According to rev-vdW-DF2, the band of the antisymmetric deformation of CH3 bonded to C (3 modes per cell) at the reacting site before the step O-H* + (O)2Hf(NEtMe)2* → (O)3Hf(NEtMe)* + HNEtMe (earlier: Hf(NEtMe)4 binds at O-H and loses NEtMe as HNEtMe, then the grafted group loses NEtMe as HNEtMe to another O-H) on amorphous SiO2 with 4.1 OH per nm² (1.5 nm² cell) (remark: such values missed their lab check in r2SCAN+rVV10; one small patch, and a learned potential made the glass) has a harmonic wavenumber (intensity-weighted mean) of 1442 cm-1.